Relaxed structures from a DFT study of these cases:
- an Al vacancy with added 2 H near the interface of amorphous Al2O3 on amorphous InGaZnO4
- an Al vacancy near the interface of amorphous Al2O3 on amorphous InGaZnO4

They can include metastable forms and reference structures, such as a clean host or a free molecule. Learned potentials proposed many of the starting structures, and made any amorphous part.

A periodic cell (Al51Ga20H2In20O158Zn20, charge -1), relaxed in r2SCAN:
271
Lattice="11 0 0 0 11 0 0 0 25.6374" pbc="T T T"
O 7.584 9.501 0.238
O 0.277 9.92 0.237
Ga 8.275 3.752 0.317
In 2.562 3.946 0.512
Zn 6.872 0.257 0.623
O 5.704 7.185 0.642
Zn 3.603 0.523 0.694
Ga 5.685 5.301 1.099
O 8.963 5.328 1.073
In 3.574 7.52 1.085
O 1.383 7.715 1.119
In 9.416 9.097 1.099
O 5.863 3.235 1.177
In 10.949 6.136 1.175
O 3.829 5.397 1.31
O 3.079 2.199 1.621
O 9.051 2.65 1.593
O 3.351 9.756 1.552
O 0.407 0.953 1.743
Zn 10.953 2.866 1.655
Zn 1.484 9.643 1.836
O 5.621 0.313 2.151
O 0.911 4.437 2.176
O 9.678 7.51 2.533
Ga 5.798 2.081 2.559
O 8.851 10.52 2.596
O 6.398 5.553 2.874
Zn 8.447 5.787 2.944
Ga 10.43 0.286 3.144
O 4.365 7.703 3.087
Ga 2.874 1.99 3.418
In 4.374 9.886 3.419
Zn 8.83 2.814 3.513
O 0.455 9.695 3.505
O 1.12 6.681 3.667
O 7.153 1.947 3.802
O 4.615 2.656 3.885
Zn 5.018 4.681 4.021
Ga 1.338 4.827 3.964
Ga 10.798 7.931 3.957
O 2.942 0.302 4.079
O 9.295 4.516 4.222
Zn 2.94 7.085 4.274
In 6.098 7.354 4.304
O 1.658 2.946 4.356
O 6.171 9.435 4.351
In 7.612 10.921 4.383
O 10.069 1.479 4.463
O 3.207 5.146 4.546
O 7.98 6.909 5.015
Zn 1.681 10.131 5.022
O 3.052 8.798 5.128
Ga 5.707 2.351 5.519
O 6.195 4.15 5.527
Zn 0.077 2.78 5.636
O 10.726 8.046 5.746
O 0.795 4.805 5.841
O 8.935 10.127 5.789
In 8.27 4.978 5.948
O 6.654 0.895 6.056
O 5.101 6.761 6.089
In 2.746 3.935 6.311
O 4.105 2.233 6.54
Zn 0.326 6.444 6.709
In 8.768 8.199 6.677
O 0.986 10.643 6.762
In 3.954 8.244 6.939
In 9.938 0.398 7.085
Zn 2.753 0.822 7.108
O 9.699 2.523 7.107
O 1.452 2.444 7.159
Zn 5.621 5.324 7.39
O 9.451 6.212 7.357
O 4.177 10.332 7.363
O 1.827 7.531 7.582
O 6.997 8.738 7.723
O 7.432 4.424 7.784
In 6.368 10.79 7.772
O 3.934 4.444 7.945
Ga 0.915 9.133 7.864
O 10.179 8.891 8.445
O 8.36 0.348 8.492
In 8.014 2.544 8.542
Ga 4.329 2.68 8.52
O 6.004 1.897 8.635
In 0.217 3.038 8.772
Zn 8.554 5.504 9.007
O 4.19 8.233 9.035
O 3.28 1.13 9.091
O 10.868 0.97 9.255
O 5.894 6 9.287
Ga 3.874 10.124 9.299
O 1.958 9.668 9.368
O 9.438 3.818 9.646
Zn 2.281 7.481 9.572
In 6.31 8.071 9.58
O 5.673 10.388 9.822
Zn 1.579 0.479 9.964
O 1.617 3.889 10.02
O 8.343 7.06 10.148
Ga 9.99 7.926 10.063
O 4.455 3.38 10.358
Ga 4.679 5.232 10.406
O 0.475 6.916 10.372
In 9.318 0.227 10.483
Zn 5.941 1.341 10.552
O 7.889 1.76 10.672
O 3.182 6.349 10.821
Ga 2.823 2.976 11.182
O 9.747 9.359 11.26
O 2.024 1.389 11.562
In 1.173 5.318 11.616
In 9.043 3.114 11.725
O 6.044 8.237 11.682
O 3.581 9.35 11.792
Zn 7.379 6.486 11.922
Ga 4.317 7.455 11.992
O 5.348 5.783 12.105
O 5.106 1.125 12.203
O 10.88 3.683 12.319
O 10.08 0.948 12.444
Zn 5.382 10.117 12.374
O 7.995 4.724 12.46
O 2.75 4.14 12.587
Ga 0.853 1.264 12.934
Ga 9.87 9.006 13.07
O 8.559 7.658 13.23
Ga 2.433 9.2 13.253
O 0.627 8.364 13.367
Zn 4.366 4.66 13.461
O 3.292 7.43 13.512
O 0.508 5.655 13.643
Ga 6 1.681 13.699
O 7.86 2.189 13.671
O 1.589 10.808 13.819
O 5.816 3.557 14.039
O 6.385 10.604 13.979
Al 10.958 4.035 14.112
Al 7.596 4.059 14.058
O 0.691 2.382 14.358
Al 0.725 7.074 14.55
O 9.605 9.997 14.589
In 9.3 1.099 14.745
Ga 7.552 7.418 14.686
O 9.321 3.842 14.889
O 7.22 5.59 14.988
O 3.119 9.287 15.128
O 4.087 5.7 15.327
Al 3.659 7.549 15.313
O 5.753 7.6 15.403
O 5.354 1.427 15.524
Al 1.927 10.507 15.56
O 1.974 6.802 15.72
Al 6.25 10.911 15.682
O 3.023 3.395 15.785
O 10.422 7.373 15.817
O 0.639 4.283 16.003
Al 2.445 5.064 16.042
Al 5.718 5.755 15.98
Al 1.343 2.529 16.067
O 8.123 8.41 16.201
Al 9.812 9.117 16.166
O 7.9 0.331 16.268
O 2.212 1.026 16.312
Al 4.58 2.768 16.383
O 0.484 9.798 16.375
O 10.478 1.903 16.551
H 10.884 6.993 16.585
Al 9.72 3.569 16.673
O 5.659 4.147 16.845
H 8.946 5.982 16.753
O 5.564 9.764 16.833
Al 6.544 8.237 17.016
O 8.889 5.157 17.247
O 8.007 2.894 17.288
O 3.915 7.704 17.302
O 6.589 6.388 17.513
Al 7.192 4.421 17.673
Al 7.871 1.219 17.79
O 2.475 5.25 17.826
Al 4.187 9.354 17.833
O 2.748 10.238 17.777
O 4.244 2.017 17.953
Al 2.624 1.114 18.145
O 1.505 2.629 18.056
Al 1.017 9.661 18.061
Al 2.696 6.914 18.326
O 10.287 3.567 18.509
O 1.322 7.997 18.515
O 10.115 9.143 18.461
Al 10.85 1.834 18.629
Al 1.117 4.349 18.626
O 6.458 0.588 18.652
O 0.822 0.247 18.84
O 9.281 0.886 18.799
O 0.069 5.815 18.791
O 6.813 8.552 18.76
Al 7.202 6.825 19.212
Al 9.439 5.081 19.258
Al 10.665 7.492 19.276
O 7.479 4.774 19.395
O 8.937 6.872 19.403
Al 5.089 1.572 19.468
O 4.564 9.375 19.63
Al 9.462 10.351 19.638
Al 6.376 10.03 19.797
O 3.299 0.947 19.91
O 3.421 6.788 19.941
O 1.821 4.317 20.342
O 5.926 6.428 20.389
O 0.428 1.957 20.453
O 5.976 2.846 20.451
O 7.987 10.236 20.524
Al 0.967 0.236 20.711
Al 6.141 4.658 20.812
Al 4.83 7.811 20.75
O 2.062 9.782 20.834
O 5.545 0.4 20.877
Al 3.742 10.518 20.929
O 9.804 4.734 20.962
O 0.138 7.488 20.983
Al 2.933 5.519 21.06
O 10.449 10.365 21.061
Al 1.285 3.04 21.475
O 6.192 8.823 21.471
O 4.35 4.601 21.623
Al 6.588 1.701 21.813
Al 0.074 5.809 21.848
Al 1.672 8.206 21.779
O 3.608 8.268 22.017
Al 7.588 9.65 22.139
O 8.262 2.368 22.241
O 1.833 6.315 22.189
O 7.193 4.89 22.31
Al 8.873 4.223 22.4
O 0.995 0.487 22.528
O 2.68 2.484 22.495
O 0.452 4.011 22.66
O 3.848 10.949 22.74
Al 4.124 3.408 22.918
Al 10.604 10.261 22.864
O 6.973 0.133 22.999
O 9.054 9.099 22.985
O 5.61 2.469 23.106
O 9.78 5.979 23.092
Al 2.462 0.879 23.312
O 0.758 8.875 23.273
O 5.019 6.446 23.585
Al 4.141 7.915 23.643
Al 6.575 5.781 23.724
Al 5.332 10.832 23.708
Al 9.269 7.492 23.779
Al 8.702 1.741 23.863
O 9.993 0.544 24.173
O 9.31 3.56 24.195
O 7.572 7.191 24.2
O 5.358 9.137 24.256
Al 0.096 3.936 24.35
O 4.045 3.508 24.683
O 2.819 8.047 24.758
O 2.16 0.545 24.974
Al 5.705 2.68 25.005
Al 1.037 8.401 25.016
O 5.173 0.851 25.149
O 6.681 4.616 25.092
O 7.489 1.968 25.157
O 0.99 5.154 25.223
O 10.254 7.685 25.239
Al 6.561 8.245 25.218
O 0.57 2.573 25.35
Al 0.454 0.744 25.514

A periodic cell (Al51Ga20H2In20O158Zn20, charge -1), relaxed in r2SCAN:
271
Lattice="11 0 0 0 11 0 0 0 25.6374" pbc="T T T"
O 7.575 9.496 0.233
O 0.269 9.915 0.232
Ga 8.267 3.747 0.311
In 2.553 3.941 0.507
Zn 6.864 0.252 0.618
O 5.696 7.18 0.637
Zn 3.594 0.518 0.689
Ga 5.676 5.296 1.094
O 8.955 5.324 1.068
In 3.565 7.515 1.08
O 1.374 7.709 1.115
In 9.408 9.092 1.094
O 5.855 3.23 1.172
In 10.941 6.131 1.17
O 3.82 5.392 1.305
O 3.343 9.751 1.546
O 3.07 2.195 1.616
O 9.043 2.645 1.587
Zn 10.944 2.86 1.65
O 0.399 0.948 1.738
Zn 1.475 9.639 1.831
O 5.612 0.308 2.145
O 0.902 4.432 2.172
O 9.67 7.505 2.528
Ga 5.79 2.076 2.554
O 8.843 10.514 2.592
O 6.389 5.548 2.869
Zn 8.438 5.782 2.938
Ga 10.422 0.281 3.139
O 4.356 7.699 3.082
Ga 2.866 1.984 3.413
In 4.367 9.882 3.413
Zn 8.821 2.809 3.507
O 0.447 9.69 3.5
O 1.111 6.675 3.662
O 7.144 1.941 3.798
O 4.607 2.651 3.88
Zn 5.009 4.676 4.017
Ga 1.329 4.821 3.959
Ga 10.79 7.926 3.952
O 2.934 0.296 4.074
O 9.285 4.511 4.217
Zn 2.932 7.08 4.269
In 6.09 7.349 4.298
O 6.164 9.43 4.345
O 1.65 2.94 4.351
In 7.606 10.917 4.38
O 10.06 1.475 4.456
O 3.198 5.141 4.542
O 7.972 6.904 5.01
Zn 1.673 10.126 5.017
O 3.044 8.793 5.123
Ga 5.699 2.345 5.513
O 6.186 4.144 5.522
Zn 0.068 2.772 5.631
O 10.717 8.041 5.741
O 0.786 4.798 5.837
O 8.927 10.123 5.787
In 8.26 4.974 5.942
O 6.646 0.89 6.053
O 5.094 6.755 6.084
In 2.737 3.928 6.306
O 4.097 2.227 6.535
Zn 0.317 6.438 6.703
In 8.759 8.194 6.672
O 0.979 10.637 6.758
In 3.946 8.239 6.934
In 9.931 0.389 7.088
Zn 2.745 0.816 7.103
O 9.691 2.515 7.104
O 1.444 2.438 7.155
Zn 5.613 5.317 7.385
O 9.442 6.207 7.351
O 4.169 10.326 7.358
O 1.819 7.524 7.576
O 6.988 8.732 7.719
O 7.424 4.418 7.778
In 6.36 10.784 7.768
O 3.925 4.439 7.939
Ga 0.908 9.126 7.858
O 10.172 8.886 8.44
O 8.35 0.342 8.491
In 8.005 2.538 8.537
Ga 4.32 2.675 8.514
O 5.995 1.892 8.631
In 0.208 3.032 8.768
Zn 8.546 5.499 9.002
O 4.182 8.227 9.03
O 3.271 1.125 9.087
O 10.859 0.964 9.252
O 5.885 5.994 9.282
Ga 3.866 10.118 9.294
O 1.95 9.661 9.363
O 9.43 3.813 9.641
Zn 2.273 7.474 9.566
In 6.302 8.065 9.575
O 5.664 10.383 9.818
Zn 1.571 0.472 9.959
O 1.61 3.883 10.015
O 8.335 7.056 10.143
Ga 9.982 7.922 10.057
O 4.447 3.374 10.353
Ga 4.671 5.226 10.402
O 0.467 6.91 10.366
In 9.309 0.223 10.482
Zn 5.931 1.337 10.547
O 7.88 1.756 10.668
O 3.174 6.343 10.816
Ga 2.815 2.969 11.177
O 9.739 9.354 11.255
O 2.015 1.383 11.557
In 1.166 5.313 11.61
In 9.034 3.111 11.72
O 6.035 8.232 11.677
O 3.573 9.345 11.787
Zn 7.37 6.482 11.917
Ga 4.309 7.449 11.987
O 5.339 5.778 12.101
O 5.097 1.121 12.198
O 10.871 3.68 12.313
O 10.072 0.943 12.443
Zn 5.373 10.113 12.368
O 7.986 4.72 12.455
O 2.742 4.134 12.582
Ga 0.845 1.258 12.931
Ga 9.862 8.999 13.065
O 8.551 7.652 13.225
Ga 2.425 9.195 13.249
O 0.62 8.358 13.363
Zn 4.357 4.655 13.457
O 3.284 7.424 13.507
O 0.503 5.65 13.638
Ga 5.991 1.677 13.694
O 7.851 2.185 13.666
O 1.581 10.802 13.815
O 5.808 3.553 14.035
O 6.377 10.6 13.973
Al 10.95 4.031 14.106
Al 7.587 4.053 14.053
O 0.686 2.379 14.352
Al 0.718 7.069 14.546
O 9.597 9.99 14.585
In 9.29 1.093 14.739
Ga 7.545 7.411 14.683
O 9.314 3.837 14.883
O 7.213 5.584 14.984
O 3.112 9.281 15.123
O 4.079 5.695 15.323
Al 3.652 7.543 15.309
O 5.745 7.594 15.398
O 5.346 1.422 15.519
Al 1.92 10.502 15.556
O 1.966 6.797 15.716
Al 6.241 10.905 15.677
O 3.015 3.39 15.781
O 10.414 7.367 15.81
O 0.63 4.278 15.999
Al 2.437 5.059 16.038
Al 5.71 5.75 15.976
Al 1.335 2.524 16.062
O 8.115 8.405 16.197
Al 9.804 9.111 16.161
O 7.892 0.326 16.262
O 2.204 1.022 16.307
Al 4.572 2.763 16.378
O 0.476 9.792 16.371
O 10.47 1.897 16.545
H 10.873 6.984 16.579
Al 9.712 3.564 16.667
H 8.935 5.976 16.748
O 5.651 4.141 16.841
O 5.556 9.759 16.828
Al 6.536 8.232 17.011
O 8.88 5.151 17.241
O 7.999 2.888 17.282
O 3.908 7.699 17.298
O 6.582 6.382 17.509
Al 7.184 4.415 17.668
Al 7.863 1.214 17.785
O 2.468 5.244 17.821
Al 4.179 9.348 17.828
O 2.74 10.232 17.771
O 4.235 2.012 17.948
Al 2.616 1.109 18.14
O 1.497 2.623 18.051
Al 1.009 9.656 18.057
Al 2.688 6.909 18.321
O 10.278 3.562 18.503
O 1.314 7.991 18.511
O 10.107 9.137 18.456
O 6.45 0.582 18.647
Al 10.842 1.829 18.624
Al 1.109 4.343 18.621
O 0.814 0.242 18.835
O 9.273 0.88 18.793
O 0.06 5.809 18.786
O 6.806 8.547 18.755
Al 7.194 6.82 19.207
Al 9.431 5.076 19.252
Al 10.658 7.487 19.271
O 7.471 4.769 19.39
O 8.929 6.867 19.397
Al 5.081 1.567 19.463
O 4.556 9.37 19.625
Al 9.454 10.346 19.633
Al 6.368 10.025 19.793
O 3.291 0.941 19.905
O 3.413 6.783 19.936
O 1.813 4.312 20.337
O 0.42 1.952 20.448
O 5.967 2.841 20.446
O 5.918 6.423 20.384
O 7.979 10.231 20.519
Al 0.959 0.231 20.706
Al 4.822 7.806 20.745
Al 6.133 4.653 20.807
O 2.053 9.777 20.828
O 5.537 0.395 20.872
Al 3.734 10.512 20.924
O 9.796 4.729 20.957
O 0.13 7.483 20.978
Al 2.924 5.514 21.055
O 10.441 10.36 21.056
Al 1.277 3.035 21.47
O 6.184 8.818 21.467
O 4.342 4.596 21.617
Al 6.579 1.696 21.807
Al 0.066 5.804 21.843
Al 1.664 8.201 21.774
O 3.599 8.264 22.012
Al 7.58 9.645 22.134
O 8.254 2.363 22.235
O 1.825 6.31 22.184
O 7.184 4.885 22.305
Al 8.864 4.217 22.395
O 0.987 0.482 22.522
O 2.672 2.478 22.49
O 0.444 4.006 22.655
O 3.839 10.944 22.735
Al 4.115 3.403 22.913
Al 10.595 10.255 22.859
O 6.965 0.128 22.994
O 9.046 9.094 22.98
O 5.602 2.464 23.1
O 9.772 5.973 23.087
Al 2.454 0.874 23.307
O 0.749 8.87 23.267
O 5.011 6.441 23.58
Al 4.133 7.91 23.638
Al 6.567 5.776 23.719
Al 5.324 10.827 23.703
Al 9.261 7.487 23.773
Al 8.694 1.736 23.857
O 9.985 0.539 24.168
O 9.302 3.555 24.19
O 7.564 7.186 24.195
Al 0.087 3.931 24.345
O 5.35 9.132 24.251
O 4.037 3.503 24.678
O 2.81 8.042 24.753
O 2.152 0.54 24.968
Al 5.697 2.675 24.999
Al 1.029 8.396 25.011
O 5.164 0.846 25.144
O 6.673 4.611 25.086
O 7.481 1.963 25.152
O 0.982 5.149 25.218
O 10.246 7.68 25.234
Al 6.552 8.24 25.213
O 0.561 2.568 25.345
Al 0.446 0.739 25.509

A periodic cell (Al51Ga20H2In20O158Zn20, charge -1), relaxed in r2SCAN:
271
Lattice="11 0 0 0 11 0 0 0 25.6374" pbc="T T T"
O 7.572 9.486 0.234
O 0.265 9.901 0.232
Ga 8.267 3.739 0.304
In 2.558 3.931 0.502
Zn 6.853 0.239 0.616
O 5.69 7.175 0.631
Zn 3.599 0.506 0.684
Ga 5.676 5.291 1.085
O 8.952 5.319 1.056
In 3.564 7.51 1.084
O 1.372 7.697 1.114
In 9.403 9.084 1.095
O 5.854 3.223 1.167
In 10.939 6.119 1.164
O 3.82 5.384 1.306
O 3.066 2.185 1.613
O 9.041 2.641 1.583
Zn 10.945 2.85 1.643
O 3.337 9.743 1.552
O 0.396 0.936 1.73
Zn 1.47 9.629 1.831
O 5.59 0.308 2.132
O 0.897 4.424 2.174
O 9.67 7.496 2.525
Ga 5.782 2.072 2.551
O 8.838 10.5 2.604
O 6.388 5.552 2.861
Zn 8.432 5.78 2.921
Ga 10.417 0.278 3.133
O 4.358 7.701 3.087
Ga 2.862 1.982 3.413
In 4.361 9.886 3.418
Zn 8.813 2.814 3.5
O 0.444 9.687 3.501
O 1.11 6.671 3.668
O 7.136 1.937 3.795
O 4.602 2.652 3.878
Ga 10.787 7.921 3.95
Zn 5.003 4.682 4.005
Ga 1.32 4.815 3.963
O 2.928 0.297 4.085
O 9.275 4.518 4.208
Zn 2.931 7.078 4.275
In 6.093 7.363 4.294
O 10.052 1.485 4.436
O 1.648 2.936 4.357
O 6.162 9.45 4.358
In 7.621 10.928 4.404
O 3.193 5.138 4.543
O 7.972 6.924 5.006
Zn 1.661 10.123 5.024
O 3.037 8.792 5.127
Ga 5.703 2.357 5.509
O 6.183 4.157 5.509
Zn 0.069 2.742 5.636
O 10.719 8.046 5.74
O 0.778 4.793 5.843
O 8.931 10.144 5.825
In 8.255 4.992 5.93
O 6.675 0.925 6.077
O 5.092 6.761 6.076
In 2.736 3.929 6.308
O 4.106 2.234 6.539
Zn 0.315 6.441 6.701
In 8.762 8.202 6.674
O 0.986 10.639 6.775
In 3.955 8.246 6.931
Zn 2.756 0.821 7.097
O 9.701 2.496 7.123
In 9.938 0.366 7.167
O 1.448 2.439 7.163
O 9.434 6.222 7.348
O 4.179 10.334 7.35
Zn 5.607 5.323 7.375
O 1.819 7.522 7.585
O 6.987 8.739 7.712
O 7.42 4.427 7.763
In 6.371 10.792 7.771
O 3.925 4.444 7.942
Ga 0.92 9.125 7.872
In 8.002 2.553 8.53
Ga 4.322 2.682 8.526
O 10.18 8.912 8.454
O 8.344 0.352 8.55
O 5.998 1.907 8.658
In 0.204 3.058 8.764
Zn 8.499 5.55 8.992
O 4.189 8.235 9.026
O 3.276 1.128 9.083
O 10.854 0.994 9.295
O 5.897 6.001 9.274
Ga 3.877 10.128 9.285
O 1.965 9.672 9.373
O 9.415 3.866 9.615
Zn 2.282 7.482 9.57
In 6.308 8.079 9.577
O 5.673 10.387 9.807
Zn 1.581 0.482 9.958
O 1.573 3.948 10.015
Ga 9.977 7.964 10.09
O 8.333 7.099 10.152
O 4.418 3.389 10.365
Ga 4.678 5.239 10.397
O 0.472 6.966 10.408
In 9.31 0.273 10.551
Zn 5.943 1.318 10.557
O 7.89 1.817 10.698
O 3.18 6.354 10.814
Ga 2.764 3.025 11.163
O 9.772 9.398 11.295
O 1.995 1.423 11.546
In 9.019 3.244 11.667
In 1.159 5.38 11.654
O 6.053 8.24 11.681
O 3.598 9.333 11.823
Zn 7.338 6.594 12.004
Ga 4.318 7.451 12.004
O 5.337 5.784 12.098
O 5.132 1.083 12.217
O 10.865 3.698 12.306
O 10.072 0.898 12.541
O 8.003 4.809 12.508
Zn 5.39 10.082 12.46
O 2.7 4.163 12.59
Ga 0.858 1.251 12.941
Ga 9.935 9.055 13.113
O 8.669 7.653 13.209
Ga 2.428 9.136 13.263
Zn 4.313 4.699 13.453
O 3.265 7.377 13.504
O 0.638 8.348 13.457
Ga 5.975 1.725 13.692
O 7.828 2.201 13.669
O 0.457 5.666 13.698
O 1.604 10.789 13.787
O 5.804 3.611 14.017
O 6.401 10.579 14.05
Al 7.594 4.028 14.053
Al 10.963 4.016 14.098
O 0.741 2.401 14.338
In 9.258 1.092 14.738
Al 0.615 7.063 14.684
O 9.6 9.99 14.691
Ga 8.448 6.961 14.84
O 9.33 3.84 14.872
O 7.302 5.562 15.032
O 3.15 9.274 15.11
O 4.013 5.632 15.303
Al 3.657 7.521 15.309
H 7.77 9.213 15.28
O 5.537 7.541 15.446
O 5.277 1.484 15.481
Al 1.966 10.493 15.507
O 10.113 7.336 15.694
Al 6.147 10.982 15.719
O 2.98 3.384 15.811
O 1.932 6.814 15.775
Al 5.692 5.787 15.881
O 0.604 4.248 16.037
O 7.956 8.563 16.001
Al 1.338 2.499 16.059
Al 2.397 5.059 16.058
O 7.819 0.387 16.256
O 2.218 0.996 16.297
Al 9.917 9.088 16.278
O 0.602 9.676 16.336
Al 4.568 2.84 16.373
O 10.475 1.868 16.518
Al 9.768 3.562 16.665
O 5.67 4.196 16.795
O 5.481 9.79 16.819
H 9.382 6.002 16.941
Al 6.363 8.189 16.906
O 8.021 2.95 17.243
O 9.002 5.169 17.257
O 6.674 6.395 17.433
O 3.865 7.704 17.378
Al 7.226 4.51 17.587
Al 7.848 1.277 17.772
O 2.456 5.218 17.843
O 2.757 10.277 17.836
O 4.273 2.066 17.939
Al 4.159 9.342 17.872
Al 1.075 9.647 18.038
Al 2.69 1.143 18.113
O 1.503 2.566 18.06
Al 2.645 6.887 18.349
O 10.02 9.124 18.27
O 10.31 3.525 18.52
O 6.442 0.604 18.621
Al 10.845 1.798 18.638
O 1.291 8.005 18.568
Al 1.118 4.3 18.651
O 6.763 8.549 18.652
O 9.241 0.91 18.783
O 0.692 0.152 18.858
O 0.091 5.767 18.876
Al 7.2 6.849 19.153
O 7.483 4.78 19.339
Al 9.432 5.044 19.258
Al 10.662 7.451 19.255
O 8.938 6.873 19.362
Al 5.104 1.586 19.459
O 4.561 9.37 19.646
Al 9.48 10.346 19.557
Al 6.375 10.018 19.742
O 3.323 0.958 19.879
O 3.392 6.766 19.956
O 1.845 4.254 20.348
O 5.919 6.424 20.327
O 0.433 1.914 20.449
O 5.992 2.848 20.441
O 7.997 10.172 20.446
Al 0.932 0.189 20.711
Al 4.817 7.792 20.745
Al 6.151 4.661 20.774
O 2.069 9.78 20.831
O 5.562 0.396 20.856
Al 3.747 10.53 20.91
O 9.773 4.716 20.964
O 0.107 7.493 20.977
O 10.418 10.313 21.035
Al 2.921 5.487 21.065
O 6.197 8.794 21.444
Al 1.28 3 21.48
O 4.352 4.585 21.618
Al 6.591 1.694 21.799
Al 0.046 5.8 21.828
Al 1.664 8.186 21.766
O 3.593 8.239 22.017
Al 7.596 9.63 22.084
O 8.26 2.356 22.236
O 1.801 6.289 22.17
O 7.183 4.885 22.288
Al 8.859 4.205 22.405
O 0.971 0.453 22.522
O 2.674 2.45 22.497
O 0.431 3.979 22.647
O 3.85 10.936 22.719
Al 4.121 3.384 22.906
Al 10.58 10.223 22.851
O 6.984 0.112 22.966
O 9.039 9.074 22.969
O 5.607 2.445 23.094
O 9.769 5.957 23.09
Al 2.448 0.84 23.301
O 0.748 8.852 23.264
O 5.009 6.434 23.578
Al 4.132 7.902 23.64
Al 6.563 5.765 23.709
Al 5.34 10.819 23.684
Al 9.257 7.472 23.772
Al 8.692 1.716 23.856
O 9.979 0.516 24.164
O 9.299 3.541 24.194
O 7.562 7.17 24.195
O 5.353 9.126 24.24
Al 0.087 3.915 24.339
O 4.042 3.492 24.672
O 2.81 8.035 24.757
O 2.151 0.516 24.964
Al 5.699 2.663 24.994
Al 1.027 8.384 25.009
O 5.166 0.831 25.13
O 7.479 1.947 25.149
O 6.672 4.598 25.076
O 0.983 5.131 25.215
O 10.243 7.669 25.231
Al 6.551 8.232 25.205
O 0.561 2.55 25.337
Al 0.444 0.723 25.502
